We ran r2SCAN on Y2Ge (space group P-62m) (face: (1 0 0), rich: Ge) and found that its surface formation energy of the most stable termination of the (100) facet at the upper limit of the germanium chemical potential is 1.08 J/m² and its work function of the energetically preferred (100) termination in the germanium-rich limit is 3.03 eV.